DFT results

monoclinic hafnia [P21/c], La atom occupying a Hf lattice site complexed with an Al atom occupying a Hf lattice site, charge -1, spin 1/2, about C1 symmetry, nucleus: La with 8 O at 2.23 to 3.26 Å, part of the defect, 2.47 Å from the atom with the most spin
functional: r²SCAN on HSE06 geometries
remark: this charge is never the stable one
Voronoi spin population of the atom: 0.015 electrons